Computed values

Calculations on the Sc<sub>2</sub>TiZn<sub>3</sub>(110) surface (P4/mmm) (t<sub>film</sub> = 6.9 Å) with PET-MAD-S 1.6 (machine-learned potential) yield a surface energy of 1.6 J/m². Calculations on the Zr<sub>4</sub>ZnGa(101) surface (P4/mcc) (t<sub>film</sub> = 6.1 Å) with r²SCAN yield a surface energy of 1.8 J/m².